First-principles data

## Ag3Ga5 (Imm2, #44)
DFT-r2SCAN results
Drude plasma frequency: 6.81 eV
root mean square (RMS) electron velocity on the Fermi surface: 10.1 ×10⁵ m/s
interconnect figure of merit ρλ: 11.3 ×10⁻¹⁶ Ω m²
smallest intraband plasma frequency: 5.81 eV
ħω_p (max): 7.65 eV
ρ × λ (best axis): 9.40 ×10⁻¹⁶ Ω m²

## Sr2MgPd4As3 (P-4m2)
DFT-r2SCAN results
Pd–As nearest-neighbor distance: 2.49 Å
Mg–Pd nearest-neighbor distance: 2.61 Å
Sr–As nearest-neighbor distance: 3.28 Å

## C10H13NO2S (P-1)
r2SCAN+rVV10 results
stiffness matrix element C24: -0.9 GPa
stiffness matrix element C25: 4.1 GPa
stiffness matrix element C26: 0.1 GPa
stiffness matrix element C34: -1.1 GPa
stiffness matrix element C35: -3.3 GPa
stiffness matrix element C36: -1.6 GPa

## Ag2NiTi2Se6 (P-31m, #162)
DFT-r2SCAN results
average partial charge on silver by Bader partitioning: 0.43 e
average partial charge on nickel by Bader partitioning: 0.70 e
average partial charge on titanium by Bader partitioning: 1.73 e
average partial charge on selenium by Bader partitioning: -0.83 e

## La6Ir2PtN (P2_1/c, #14)
DFT-r2SCAN results
mean atoms-in-molecules (AIM) basin volume for La: 24.8 Å^3
mean atoms-in-molecules (AIM) basin volume for Ir: 36.0 Å^3
mean atoms-in-molecules (AIM) basin volume for Pt: 31.9 Å^3
mean atoms-in-molecules (AIM) basin volume for N: 16.3 Å^3

## C10H17IO5 (P2_1, #4)
r2SCAN+rVV10 results
atomic volume: 9.2 Å3/atom

## La2NiSe (Cmcm, #63)
r2SCAN+rVV10 results
hyperbolic spectral bandwidth Δ(ħω): 0.00 eV
average interband ε₂ between 800 and 2500 nm: 32

## ordered BaTe0.75S0.25 (Pmmm, #47)
r2SCAN+rVV10 results
average partial charge on barium by Bader partitioning: 1.42 e
average partial charge on tellurium by Bader partitioning: -1.40 e
average partial charge on sulfur by Bader partitioning: -1.50 e

## LiB2N2H11 (P2_1/c, #14)
r2SCAN+rVV10 shifted to the HSE06 gap results
refractive index along the c axis at 589 nm: 1.57
refractive index at 589 nm for light polarized along b: 1.59
refractive index along a* (λ = 589 nm): 1.61

## La8Zn2Ge (C2/m, #12)
DFT-r2SCAN results
per-atom electron population of the occupied La(5d) states: 2.4
occupied La 5d band center relative to the Fermi level: -1.22 eV
per-atom electron population of the occupied La(4f) states: 0.1
occupied La 4f band center relative to the Fermi level: -0.82 eV
per-atom electron population of the occupied Zn(3d) states: 9.9
occupied Zn 3d band center relative to the Fermi level: -7.09 eV

## K4TlCe3Se8 (R-3m, #166)
r2SCAN+rVV10 results
spin polarization P of the electric current: -42 %

## MgPd5Se (P4/mmm, #123)
DFT-r2SCAN results
abs. cross section per particle volume (small sphere in water, 400–700 nm): 18 μm²/μm³
abs. cross section per particle volume (small sphere in water, 700–1350 nm): 2.8 μm²/μm³

## Ba2Au3ZnSb4 (P-4m2, #115)
r2SCAN+rVV10 results
per-atom electron population of the occupied Sb(5s) states: 1.8
occupied Sb 5s band center relative to the Fermi level: -9.61 eV
per-atom electron population of the occupied Sb(5p) states: 4.0
occupied Sb 5p band center relative to the Fermi level: -3.28 eV

## Ca4MgSi2N6 (Fddd)
DFT-HSE06 results
computed Eg (direct): 4.03 eV
computed E_gap with SO coupling: 3.65 eV

## Rb2LaGaO4 (I-4, #82)
DFT-r2SCAN results
Ga–O nearest-neighbor distance: 1.86 Å
La–O nearest-neighbor distance: 2.27 Å
Rb–O nearest-neighbor distance: 2.81 Å

## Lu5Ge3O (P6_3/mcm, #193)
DFT-r2SCAN results
atomic volume: 19.6 Å3/atom

## TaV2Au2 (I4/mmm, #139)
DFT-r2SCAN results
Drude plasma frequency: 3.41 eV
root mean square (RMS) electron velocity on the Fermi surface: 3.60 ×10⁵ m/s
interconnect figure of merit ρλ: 16.2 ×10⁻¹⁶ Ω m²
smallest intraband plasma frequency: 2.66 eV
ħω_p (max): 3.73 eV
ρ × λ (best axis): 13.6 ×10⁻¹⁶ Ω m²

## SbP3Se9 (Cc, #9)
r2SCAN+rVV10 results
mean atoms-in-molecules (AIM) basin volume for Sb: 28.6 Å^3
mean atoms-in-molecules (AIM) basin volume for P: 16.6 Å^3
mean atoms-in-molecules (AIM) basin volume for Se: 33.6 Å^3

## La2GeSe (Pmmn, #59)
r2SCAN+rVV10 results
D(EF): 0.15 per eV per atom

## Ba6Sb2AsN (P2_1/c, #14)
r2SCAN+rVV10 results
stiffness matrix element C11: 39.9 GPa
stiffness matrix element C12: 27.8 GPa
stiffness matrix element C13: 27.0 GPa
stiffness matrix element C22: 50.0 GPa
stiffness matrix element C23: 22.1 GPa
stiffness matrix element C33: 55.4 GPa

## Sc5CoRu4 (P4/mmm, #123)
DFT-r2SCAN results
(ρλ)_max (worst transport axis): 16.9 ×10⁻¹⁶ Ω m²
spin polarization P of the electric current: 4 %

## LuAG (Lu3Al5O12)
r2SCAN shifted to the HSE06 gap results
n∞: 1.81
ε∞: 3.26
n(589 nm): 1.82
constringence: 69
direct-transition absorption onset at α = 1 × 10⁴ cm⁻¹: 7.18 eV
computed absorption onset relative to the band gap: 0.54 eV
measured: refractive index = 1.84 (garnet, single crystal, at 633 nm)

## Mg2NiZn2 (C2/c, #15)
DFT-r2SCAN results
magnitude of the Ni quadrupole coupling constant: 3.75 MHz
max. NQR freq. (Ni): 2.04 MHz
electric field gradient Vzz at Zn: 6.34 ×10²¹ V/m²
ηQ(Zn): 0.38
magnitude of the Zn quadrupole coupling constant: 18.7 MHz
max. NQR freq. (Zn): 5.47 MHz

## CaPt12B6 (R-3m, #166)
DFT-r2SCAN results
average partial charge on calcium by Bader partitioning: 1.61 e
average partial charge on platinum by Bader partitioning: -0.36 e
average partial charge on boron by Bader partitioning: 0.45 e

## TiPdAl5 (P4/mmm)
DFT-r2SCAN results
reflectivity at 450 nm: 45 %
reflectivity at 550 nm: 50 %
reflectivity at 633 nm: 50 %
reflectivity at 650 nm: 51 %

## HfRh4Zn2Ge (P4/mmm)
DFT-r2SCAN results
remark: metallic, and in good metals electrons carry most of the heat
Pugh's ratio B/G: 2.65
longitudinal acoustic velocity: 5.18 km/s
shear sound velocity: 2.60 km/s
average elastic wave velocity vm: 2.91 km/s
Debye characteristic temperature: 358 K
κph,min: 0.98 W/m-K

## LiPdCrO4 (Imma, #74)
DFT-HSE06 results
computed band gap: 2.31 eV

## C7H3Br2NO5 (P2_1/c, #14)
r2SCAN+rVV10 results
ΔE_hull: 401 meV/atom
cohesive energy (E_coh): 4.94 eV atom⁻¹
crystal density: 2.54 g/cm³

## CaHf4Ir5 (P4/mmm, #123)
DFT-r2SCAN results
perceptual lightness L*: 69
CIE 1976 a* coordinate: 7
b*: 7
CIELAB chroma C*: 10

## ScPtCu (Cmcm, #63)
DFT-r2SCAN results
D(EF): 0.41 per eV per atom

## Ta2Rh2InSb (I-42d, #122)
DFT-r2SCAN results
mh (∥ ab): 0.37 m_0
hole effective mass along the c axis: 2.5 m_0

## Mg11Ir2 (I-43m, #217)
DFT-r2SCAN results
Mg–Ir nearest-neighbor distance: 2.79 Å
closest Mg–Mg contact distance: 2.80 Å